Task: estimate the DFT (r2SCAN) result for the erbium niobium oxide ErNbO4 (Cmc2_1).
Answer: density 6.90 g/cm³

Q: What does DFT (r2SCAN) give for intermetallic LiPt (P-6m2)?
A: The density is 12.34 g/cm³, the energy above competing phases is -72 meV/atom, the cohesive energy is 4.27 eV/atom and the states at Fermi level is 0.28 per eV per atom.

Q: What does r²SCAN+rVV10 give for ScCo2 (Fd-3m)?
A: The density is 6.66 g/cm³, the energy above competing phases is -52 meV/atom, the cohesive energy is 5.01 eV/atom and the states at Fermi level is 0.96 per eV per atom.

Task: estimate the DFT (r2SCAN) result for Ag3Pt2(CN)7 (P1) (nonmagnetic calculation).
Answer: density 3.33 g/cm³ and cohesive energy 5.29 eV/atom

Q: What does DFT (r2SCAN) give for LiB6C (Amm2)?
A: The density is 2.34 g/cm³, the energy above competing phases is -35 meV/atom and the cohesive energy is 6.07 eV/atom.

Task: estimate the r²SCAN+rVV10 result for Na2B2O5 (C2).
Answer: density 2.99 g/cm³ and cohesive energy 5.33 eV/atom

Task: estimate the DFT (r2SCAN) result for the sodium gallium bromide NaGaBr3 (R-3).
Answer: density 3.57 g/cm³ and cohesive energy 2.84 eV/atom

Q: What does DFT (r2SCAN) give for Hg3Pb (Pm-3m)?
A: The density is 12.83 g/cm³, the cohesive energy is 0.99 eV/atom and the states at Fermi level is 0.55 per eV per atom.

Task: estimate the vdW-DF-cx result for Ag2BrCl (Amm2).
Answer: density 6.25 g/cm³ and energy above competing phases 11 meV/atom

Task: estimate the DFT (r2SCAN) result for Sn3Sb5 (P-3m1).
Answer: density 6.40 g/cm³, energy above competing phases 61 meV/atom, cohesive energy 2.77 eV/atom and states at Fermi level 0.41 per eV per atom

Q: What does r²SCAN+rVV10 give for ThBi2 (P4/nmm)?
A: The density is 11.34 g/cm³, the energy above competing phases is -56 meV/atom, the cohesive energy is 4.51 eV/atom and the states at Fermi level is 0.35 per eV per atom.

Q: What does DFT (r2SCAN) give for η-Cu2In (P63/mmc)?
A: The density is 9.00 g/cm³, the energy above competing phases is 104 meV/atom, the cohesive energy is 3.33 eV/atom and the states at Fermi level is 0.18 per eV per atom.

Q: What does DFT (r2SCAN) give for the calcium gallium silicide CaGaSi (P-6m2)?
A: The density is 3.57 g/cm³, the energy above competing phases is 3 meV/atom, the cohesive energy is 3.73 eV/atom and the states at Fermi level is 0.29 per eV per atom.

Q: What does DFT (r2SCAN) give for NaAl(SO4)2 (P-3)?
A: The density is 2.87 g/cm³, the energy above competing phases is 18 meV/atom and the cohesive energy is 4.77 eV/atom.
Experiment gives NaAl(SO4)2 (monoclinic, C2/m) a density of 2.85 g/cm³.

Task: estimate the DFT (r2SCAN) result for Na2Ni3S4 (Fmmm).
Answer: density 3.58 g/cm³ and cohesive energy 3.85 eV/atom

Task: estimate the r²SCAN+rVV10 result for the lithium scandium selenide LiScSe2 (I4_1/amd).
Answer: density 4.32 g/cm³, energy above competing phases 34 meV/atom and cohesive energy 4.61 eV/atom

Task: estimate the DFT (r2SCAN) result for cubic MoO3.
Answer: density 4.39 g/cm³, energy above competing phases 116 meV/atom and cohesive energy 5.49 eV/atom
Experiment gives MoO3 (orthorhombic, Pnma) a density of 4.69 g/cm³. Experiment gives MoO3 (rhombic, Pnma) a cohesive energy of 5.5367 eV per atom (0 K).

Q: What does hybrid DFT (HSE06) give for Mg3SiO (Pm-3m)?
A: The density is 2.65 g/cm³ and the energy above competing phases is 193 meV/atom.

Task: estimate the r²SCAN+rVV10 result for Hg2Zn2TeSe3 (C2).
Answer: density 6.95 g/cm³, energy above competing phases 47 meV/atom and cohesive energy 2.40 eV/atom

Q: What does DFT (r2SCAN) give for the yttrium copper tin sulfide YCuSnS3 (Cmcm)?
A: The density is 4.79 g/cm³, the energy above competing phases is 50 meV/atom and the cohesive energy is 4.54 eV/atom.

Q: What does DFT (r2SCAN) give for the potassium thallium fluoride K3TlF4 (R3m)?
A: The density is 4.21 g/cm³, the energy above competing phases is 17 meV/atom and the cohesive energy is 3.67 eV/atom.

Task: estimate the DFT (r2SCAN) result for P4S5 (P21/m).
Answer: density 2.10 g/cm³, energy above competing phases 24 meV/atom and cohesive energy 3.33 eV/atom
Experimentally, it has a density of 2.26 g/cm³ (β, single crystal, X-ray density, X-ray diffraction).

Q: What does DFT (r2SCAN) give for CaBi2O4 (I4/mmm)?
A: The density is 7.19 g/cm³ and the cohesive energy is 4.39 eV/atom.

Task: estimate the DFT-PBE result for MgRh6P4 (P-6m2).
Answer: density 8.27 g/cm³, energy above competing phases 16 meV/atom, cohesive energy 5.28 eV/atom and states at Fermi level 0.47 per eV per atom